Computed values

According to rev-vdW-DF2, an ordered monolayer of the amine C18H39N (R-NH2 → RNH2*, R = octadecyl) on bare Ir(111) (4.49 molecules per nm², 2 per cell) has a number of gauche dihedrals in the tail chains of 0 per cell, a mean number of surface anchoring bonds of 1 per molecule and an average N–Ir bond length (molecule–surface) of 2.20 angstrom.